Within r2SCAN meta-GGA, alpha-scandium oxide hydroxide is found to have an electron mass (along b) of 1.8 m_e, an electron mass (along a) of 2.9 m_e and an electron mass (along c) of 3.5 m_e.
Within r2SCAN+U, NiMn15O32 [R-3m] is found to have a site moments (Ni) of 0.19 μB.
Within r2SCAN+rVV10, AuPbSb [P6₃mc] is found to have an interband ε2 (3 eV) of 23 and an interband ε2 (5 eV) of 4.2.
Within r2SCAN meta-GGA, Na₂C₂O₄N₈·3H₂O [C2] is found to have a mean Bader basin volume (Na) of 8.4 Å³, a mean Bader basin volume (C) of 5.7 Å³, a mean Bader basin volume (O) of 17.2 Å³, a mean Bader basin volume (N) of 11.9 Å³ and a mean Bader basin volume (H) of 2.0 Å³.
Ni5Rh2Cu [I4/mmm] was studied in r2SCAN meta-GGA, where its electrons per atom (filled shells, Ni 3d) equals 8.8, its band centre from the Fermi level (filled shells, Ni 3d) equals -2.12 eV, its electrons per atom (filled shells, Rh 4d) equals 8.3, its band centre from the Fermi level (filled shells, Rh 4d) equals -3.18 eV, its electrons per atom (filled shells, Cu 3d) equals 9.7 and its band centre from the Fermi level (filled shells, Cu 3d) equals -2.96 eV.
Within r2SCAN meta-GGA, CsKMgH₄ [Cmcm] is found to have a field gradient Vzz (Cs) of 2.16 ×10²¹ V/m², a field gradient's asymmetry (Cs) of 0.85, a quadrupole coupling size (Cs) of 0.179 MHz, a highest NQR line (Cs) of 0.035 MHz, a field gradient Vzz (K) of 0.83 ×10²¹ V/m² and a field gradient's asymmetry (K) of 0.31.
Ba₂Sc₂O₅ [Pbam] was studied in r2SCAN meta-GGA, where its bulk over shear modulus equals 2.02, its longitudinal sound speed equals 5.86 km/s, its transverse sound speed equals 3.20 km/s, its mean sound speed equals 3.57 km/s, its Debye temperature equals 424 K and its minimum lattice thermal conductivity equals 1.1 W/(m K).
Nb₃Ru₃Ir₂ [Pmmm] was studied in r2SCAN meta-GGA, where its mean Bader charge (Nb) equals 1.34 e, its mean Bader charge (Ru) equals -0.49 e and its mean Bader charge (Ir) equals -1.26 e.
Tl₃TmBi₂Te₆ [C2/m] was studied in r2SCAN+rVV10, where its formation energy equals -0.63 eV/atom.
Within r2SCAN+rVV10, Y₂AgSb₄ [P-4m2] is found to have a states at the Fermi level of 0.40 per eV per atom.
Within r2SCAN+rVV10 shifted to the HSE06 gap, NH4AgMoS4 [I-4] is found to have a refractive index at long wavelengths of 2.57, an electronic permittivity of 6.60, a refractive index at 589 nm of 3.10, a birefringence at long wavelengths of 0.080, a birefringence at 589 nm of 0.019 and an onset of direct absorption at 1 per μm of 2.34 eV.
FeCuZn₄ [C2/m] was studied in r2SCAN meta-GGA, where its electrons per atom (filled shells, Fe 3d) equals 6.9, its band centre from the Fermi level (filled shells, Fe 3d) equals -2.67 eV, its electrons per atom (filled shells, Cu 3d) equals 9.8, its band centre from the Fermi level (filled shells, Cu 3d) equals -3.46 eV, its electrons per atom (filled shells, Zn 3d) equals 10 and its band centre from the Fermi level (filled shells, Zn 3d) equals -7.89 eV.
Zr₄InAsN₂ [P-6m2] was studied in r2SCAN meta-GGA, where its states at the Fermi level equals 0.37 per eV per atom.
Within r2SCAN meta-GGA, GdPaO₄ [R-3m] is found to have a distance to the next valence band of its spin of 0.05 eV.
Within r2SCAN shifted to the HSE06 gap, CuAsS₂ [Pna2₁] is found to have a refractive index at 589 nm (along a) of 3.89, a refractive index at 589 nm (along b) of 3.31 and a refractive index at 589 nm (along c) of 3.48.
Within r2SCAN meta-GGA, AgAu₄Sn [C2/m] is found to have an electrons per atom (filled shells, Ag 4d) of 9.8, a band centre from the Fermi level (filled shells, Ag 4d) of -4.84 eV, an electrons per atom (filled shells, Au 5d) of 9.7, a band centre from the Fermi level (filled shells, Au 5d) of -4.60 eV, an electrons per atom (filled shells, Sn 5s) of 1.7 and a band centre from the Fermi level (filled shells, Sn 5s) of -7.47 eV.
Within r2SCAN meta-GGA, La₅Pb₃C [P6₃/mcm] is found to have a mean Bader basin volume (La) of 25.6 Å³, a mean Bader basin volume (Pb) of 44.2 Å³ and a mean Bader basin volume (C) of 19.7 Å³.
Ca₂PtAu₃Sn₄ [P-4m2] was studied in r2SCAN meta-GGA, where its mean Bader basin volume (Ca) equals 15.7 Å³, its mean Bader basin volume (Pt) equals 26.6 Å³, its mean Bader basin volume (Au) equals 28.7 Å³ and its mean Bader basin volume (Sn) equals 23.6 Å³.
Within r2SCAN meta-GGA, ThIrAl [P-62m] is found to have a states at the Fermi level of 0.52 per eV per atom.
Within r2SCAN meta-GGA, YFeRuP₂ [I-4m2] is found to have a formation energy of -0.97 eV/atom.
Zr2Ni2Pd2InAl [P-4m2] was studied in r2SCAN meta-GGA, where its plasma frequency equals 4.08 eV, its rms Fermi velocity equals 3.85 ×10⁵ m/s, its resistivity times mean free path equals 12.0 ×10⁻¹⁶ Ω m², its lowest plasma frequency equals 4.01 eV, its highest plasma frequency equals 4.11 eV and its resistivity times mean free path along best axis equals 11.5 ×10⁻¹⁶ Ω m².
AgZnGa [P3m1] was studied in r2SCAN meta-GGA, where its elastic constant (C11) equals 102 GPa, its elastic constant (C12) equals 83.1 GPa, its elastic constant (C13) equals 58.7 GPa, its elastic constant (C33) equals 172 GPa, its elastic constant (C44) equals 18.6 GPa and its elastic constant (C14) equals 8.2 GPa.
Na₃MgMn₂O₆ [P1] was studied in r2SCAN+U, where its gap slope with pressure equals 0.4 meV/GPa, its calculated gap slope with log volume equals -0.05 eV, its calculated least direct gap slope with log volume equals -0.01 eV, its log moment slope with log volume equals 0.27 and its hydrostatic bulk modulus equals 118 GPa.
Within r2SCAN meta-GGA, Ni₇AlSi₂ [I4/mmm] is found to have a nearest neighbours (Ni–Si) of 2.24 Å, a nearest neighbours (Ni–Al) of 2.49 Å and a nearest neighbours (Ni–Ni) of 2.49 Å.
Ba2HfSe4 [P21/m] was studied in r2SCAN+rVV10, where its bulk modulus equals 30 GPa.
Within r2SCAN+rVV10 shifted to the HSE06 gap, CeErTe₃ [Cmcm] is found to have a refractive index at 589 nm (along a) of 3.43, a refractive index at 589 nm (along b) of 3.50 and a refractive index at 589 nm (along c) of 3.46.
Within r2SCAN meta-GGA, Y5MgIn3 [P63/mcm] is found to have a bulk modulus of 57 GPa.
Within r2SCAN meta-GGA, Ta₄Rh₅Zn [P4/mmm] is found to have a permittivity at 633 nm (ε1) of 2.7 and a permittivity at 633 nm (ε2) of 27.
Within HSE06 hybrid DFT, C₁₈H₂₀CuN₆O₁₄ [P-1] is found to have a calculated least direct gap of 3.04 eV.
Within r2SCAN meta-GGA, MgHfPdAu [F-43m] is found to have a nearest neighbours (Hf–Pd) of 2.84 Å, a nearest neighbours (Mg–Au) of 2.84 Å and a nearest neighbours (Mg–Pd) of 2.84 Å.
Within r2SCAN meta-GGA, BaGe₃ [P6₃/mmc] is found to have a mean interband ε2 from 800 to 2500 nm of 8.9.
Cs₄CaMn₃F₁₂ [Im-3m] was studied in r2SCAN+U, where its nearest neighbours (Mn–F) equals 2.12 Å, its nearest neighbours (Ca–F) equals 2.26 Å and its nearest neighbours (Cs–F) equals 3.10 Å.